Formula	Symmetry	Method	Remark	Hole mass (harmonic mean over directions) [m_e]
SrNa2GeBr6	R3, rhombohedral	r²SCAN	doubtful	4.120
VAuO3	Cm, monoclinic	optB88-vdW	-	1.006
MgLaCuP2	P3m1	WC	-	0.389
Pb2SrO2Br2	C2/m, monoclinic	rVV10	doubtful	1.730